DFT results

Q: What does PBEsol on HSE06 geometries give for the point defect Ga(As) in ZB gallium monoarsenide (charge +1, spin 3/2, about Td symmetry, nucleus: As with 4 Ga at 2.45 Å, 8.03 Å from the atom with the most spin, mean of 12 alike) (remark: the ground state is unsure; the isotropic part lacks core polarization; in a test radical the isotropic part was over 25% off the all-electron value)?
A: The Fermi contact hyperfine constant of ⁷⁵As is 5.46 MHz and the ⁷⁵As dipolar hyperfine coupling A_dip (A∥ = A_iso + 2A_dip) is 2.18 MHz.